Computed values

Fe3Co4(101) surface [I4/mmm, No. 139], t_film = 8.3 Å by AM05 → vacuum work function 3.83 eV
Hf4ZrSe8Te2 [Cm, No. 8], two-dimensional (2D) nanosheet, 2-layer-thick film by DFT (LDA) → vacuum work function 5.30 eV
AuCu4(110) surface [I4/m, No. 87], t_film = 8.3 Å by DFT-PBEsol → vacuum work function 4.47 eV
Ca3Ag2(100) surface [P4/mbm, No. 127], t_film = 8.0 Å by DFT-r2SCAN → vacuum work function 2.87 eV